We ran HSE06 on r2SCAN geometries on an O atom (neighbours In at 2.01 Å (which has 5 O), In at 2.05 Å (5 O), In at 2.25 Å (5 O); 2.59 Å from the defect) at an O vacancy (charge +1; the missing O was bonded to 3 In and 1 Ga; nearest metals Ga at 1.9 Å, In at 2.3 Å, In at 2.6 Å, In at 2.6 Å and Ga at 3.2 Å) in In-Ga-Zn oxide (amorphous, 1:4:1 metal atomic ratio) (remark: a learned potential made the glass; this form is never the stable one in HSE06) and found that its s-projected atomic spin population (PAW sphere) is 0.005 electrons and its p contribution to the atom's net spin in its projector augmented-wave (PAW) sphere is 0.054 electrons.
We ran LAK on r2SCAN geometries on a Zn atom (neighbours O at 1.93, 1.98, 2.09 and 2.17 Å; nearest metal In at 3.07 Å; 3.97 Å from the defect) at an O vacancy (charge +1; the missing O was bonded to 2 In, 1 Ga and 1 Zn; nearest metals Zn at 1.8 Å, In at 2.0 Å, Ga at 2.1 Å, In at 3.1 Å and Ga at 3.6 Å) in a-InGaZnO₄ cooled at a rate of 3 × 10¹² K/s (remark: a learned potential made the glass; it may ionize in a larger cell; this form is never the stable one in HSE06) and found that its s-projected atomic spin population (PAW sphere) is 0.006 electrons, its p contribution to the atom's net spin in its projector augmented-wave (PAW) sphere is 0.003 electrons and its d component of the site-projected spin magnetisation (PAW sphere) is 0.000 electrons.
We ran DFT (r2SCAN) on an O atom (neighbours Zn at 2.01 Å (which has 4 O), In at 2.14 Å (6 O), In at 2.16 Å (5 O), Ga at 2.32 Å (4 O); 2.41 Å from the defect) at an O vacancy (charge +1; the missing O was bonded to 1 In, 1 Ga and 2 Zn; nearest metals Ga at 1.9 Å, Zn at 2.2 Å, Zn at 2.2 Å, In at 2.4 Å and In at 3.5 Å) in amorphous In-Ga-Zn oxide (In:Ga:Zn = 3:2:1) (remark: a learned potential made the glass; it may ionize in a larger cell; this form is never the stable one in HSE06) and found that its s-projected atomic spin population (PAW sphere) is 0.009 electrons and its p contribution to the atom's net spin in its projector augmented-wave (PAW) sphere is 0.084 electrons.
When an In atom (neighbours O at 2.04, 2.06, 2.07, 2.21 and 2.23 Å; nearest metal In at 3.08 Å; 4.57 Å from the defect) at an O vacancy (charge +1; the missing O was bonded to 3 In; nearest metals In at 1.7 Å, In at 2.2 Å, In at 2.3 Å, In at 3.2 Å and In at 3.6 Å) in In-Ga-Zn oxide (amorphous, 10:1:1 metal atomic ratio) is calculated with DFT (r2SCAN) (remark: a learned potential made the glass; this form is never the stable one in HSE06), the s-projected atomic spin population (PAW sphere) is 0.002 electrons, the p contribution to the atom's net spin in its projector augmented-wave (PAW) sphere is 0.002 electrons and the d component of the site-projected spin magnetisation (PAW sphere) is 0.002 electrons.
When an In atom (neighbours O at 2.10, 2.16, 2.20, 2.21, 2.35 and 2.52 Å; nearest metal Zn at 3.12 Å; 4.36 Å from the defect) at an O vacancy (charge +1; the missing O was bonded to 1 In and 3 Zn; nearest metals Zn at 1.9 Å, Zn at 2.0 Å, Zn at 2.4 Å, In at 2.6 Å and Zn at 3.1 Å) in indium zinc oxide (amorphous, 1 In per 3 Zn) is calculated with LAK on r2SCAN geometries (remark: a learned potential made the glass; it may ionize in a larger cell; this form is never the stable one in HSE06), the s-projected atomic spin population (PAW sphere) is 0.003 electrons, the p contribution to the atom's net spin in its projector augmented-wave (PAW) sphere is 0.000 electrons and the d component of the site-projected spin magnetisation (PAW sphere) is 0.000 electrons.
When an In atom (neighbours O at 2.08, 2.11, 2.18, 2.18 and 2.49 Å; nearest metal Ga at 3.20 Å; 5.49 Å from the defect) at an O vacancy (charge +1; the missing O was bonded to 1 In and 2 Ga; nearest metals Ga at 1.8 Å, In at 2.1 Å, Ga at 2.6 Å, Ga at 3.4 Å and Ga at 3.7 Å) in In-Ga-Zn oxide (amorphous, 2:3:1 metal atomic ratio) is calculated with HSE06 on r2SCAN geometries (remark: a learned potential made the glass; this form is never the stable one in HSE06), the s-projected atomic spin population (PAW sphere) is 0.002 electrons, the p contribution to the atom's net spin in its projector augmented-wave (PAW) sphere is 0.001 electrons and the d component of the site-projected spin magnetisation (PAW sphere) is 0.000 electrons.
When an O atom (neighbours Zn at 2.05 Å (which has 5 O), Zn at 2.08 Å (4 O), In at 2.16 Å (5 O), In at 2.16 Å (5 O); 3.47 Å from the defect) at an O vacancy (charge +1; the missing O was bonded to 2 In and 2 Zn; nearest metals In at 1.8 Å, Zn at 1.8 Å, Zn at 2.4 Å, In at 2.4 Å and Zn at 3.7 Å) in In-Ga-Zn oxide (amorphous, 2:1:3 metal atomic ratio) is calculated with HSE06 on r2SCAN geometries (remark: a learned potential made the glass; it may ionize in a larger cell; this form is never the stable one in HSE06), the s-projected atomic spin population (PAW sphere) is 0.005 electrons and the p contribution to the atom's net spin in its projector augmented-wave (PAW) sphere is 0.051 electrons.
We ran DFT (r2SCAN) on a Zn atom (neighbours O at 1.94, 2.00, 2.03, 2.07 and 2.12 Å; nearest metal Ga at 2.72 Å; 3.64 Å from the defect) at interstitial H (charge 0; as H on metal; nearest metals Zn at 1.7 Å, Ga at 1.9 Å, In at 2.9 Å, Ga at 3.1 Å and In at 3.1 Å) in amorphous In-Ga-Zn oxide (In:Ga:Zn = 2:2:1) (remark: a learned potential made the glass; the structure isn't a minimum in HSE06; this form is never the stable one in HSE06) and found that its s-projected atomic spin population (PAW sphere) is -0.001 electrons, its p contribution to the atom's net spin in its projector augmented-wave (PAW) sphere is -0.001 electrons and its d component of the site-projected spin magnetisation (PAW sphere) is 0.013 electrons.